Computed values

| Formula | Symmetry | System | Method | Remark | Surface energy [J/m2] |
|---|---|---|---|---|---|
| RbKMgSnS4 | I222 | (010) surface | r2SCAN meta-GGA | - | 0.25 |
| Cu2Al2Ge | P-3m1 | (01-11) face | r2SCAN meta-GGA | perhaps lowered by a distortion | 0.68 |
| Mn5Sc3Ti4O16 | Pm | (1 0 -1) face | r2SCAN meta-GGA | may be polar | 1.11 |
| RuOsTe4 | P2_12_12 | (1 0 2) face | r2SCAN+rVV10 | - | 1.06 |